{"formula": "SrPt4P6 (strontium platinum phosphide)", "sg": "C2/c, monoclinic", "case": "elements: metals", "xc": "r2SCAN", "remark": "another defect is cheaper", "lowest antisite pair formation energy [eV]": 6.28}
{"formula": "ThCdAs2 (thorium cadmium arsenide)", "sg": "P3m1, trigonal", "case": "elements: metals", "xc": "r²SCAN+rVV10", "lowest antisite pair formation energy [eV]": 1.53}
{"formula": "Fe5Co6Ga intermetallic", "sg": "Immm, orthorhombic", "xc": "r2SCAN", "lowest antisite pair formation energy [eV]": -0.06}
{"formula": "Cu2BeSnSe4 (copper beryllium tin selenide)", "sg": "I-4, tetragonal", "xc": "HSE06", "lowest antisite pair formation energy [eV]": 0.50}
{"formula": "Li2HgSnSe4", "sg": "Pmn21", "case": "elements: metals", "xc": "r²SCAN+rVV10", "lowest antisite pair formation energy [eV]": 0.19}
{"formula": "Ti4Co7Si4", "sg": "Fd-3m", "case": "elements: metals", "xc": "r2SCAN", "lowest antisite pair formation energy [eV]": 3.10}
{"formula": "ScFe3Si2", "sg": "P6/mmm", "case": "elements: metals", "xc": "r2SCAN", "lowest antisite pair formation energy [eV]": 2.22}
{"formula": "STeW", "sg": "P63mc, hexagonal", "case": "elements: metals", "xc": "r2SCAN", "lowest antisite pair formation energy [eV]": 6.94}
{"formula": "Ag2BGaSe4", "sg": "I-4, tetragonal", "xc": "HSE06", "lowest antisite pair formation energy [eV]": 0.50}
{"formula": "TiFeCo2", "sg": "Fm-3m", "case": "elements: metals", "xc": "r2SCAN", "lowest antisite pair formation energy [eV]": 0.38}
{"formula": "La2Cu2Ti3O10 (lanthanum copper titanium oxide)", "sg": "Cmce, orthorhombic", "case": "elements: metals", "xc": "HSE06", "lowest antisite pair formation energy [eV]": 2.62}
{"formula": "Ba2AuAs (barium gold arsenide)", "sg": "Fm-3m, cubic", "case": "elements: metals", "xc": "r2SCAN", "lowest antisite pair formation energy [eV]": 1.05}
{"formula": "Li3TaO4 (lithium tantalum oxide)", "sg": "C2/m, monoclinic", "case": "elements: metals", "xc": "r2SCAN", "lowest antisite pair formation energy [eV]": 1.54}
{"formula": "NbRuSi2", "sg": "Pnnm", "xc": "r2SCAN", "lowest antisite pair formation energy [eV]": 2.24}
{"formula": "Co2HfGa", "sg": "Fm-3m", "case": "elements: metals", "xc": "r2SCAN", "lowest antisite pair formation energy [eV]": 2.22}
{"formula": "BaMg2Bi2 intermetallic", "sg": "P-3m1, trigonal", "case": "elements: metals", "xc": "r2SCAN", "remark": "another defect is cheaper", "lowest antisite pair formation energy [eV]": 2.89}